Compound & Symmetry & System & Functional & Remark & Surface energy [J/m2] \\
\hline
CrB-type YGe & Cmcm & (001) surface & r2SCAN+rVV10 & - & 1.29 \\
ZrWMo intermetallic & No. 74 & (110) facet & DFT-r2SCAN & - & 3.04 \\
actinium zinc silicide (Ac$_3$Zn$_2$Si$_4$) & No. 12 & (40$\bar{1}$) facet & r2SCAN+rVV10 & - & 1.14 \\
hexagonal diplatinum silicide (20$\bar{2}$1) surface & - & - & DFT-r2SCAN & - & 1.47 \\
GePb$_3$S$_4$ (100) surface & No. 31 & - & r2SCAN+rVV10 & - & 0.33 \\
zinc manganese oxide (ZnMnO$_3$) & No. 148 & (0001) facet & DFT-r2SCAN & - & 0.65 \\
Ag$_2$GeHgSe$_3$Te (001) surface & No. 1 & - & r2SCAN+rVV10 & may be polar & 0.41 \\
Tc$_2$PdPt$_8$ intermetallic & No. 12 & (112) facet & DFT-r2SCAN & - & 1.91 \\